Ta4Pt4AlIn3 (P-43m) was studied in r2SCAN+SOC, where its energy of mixing ΔE_mix (reference states: TaPtAl and TaPtIn, both in space group F-43m) equals 1.732 meV per atom.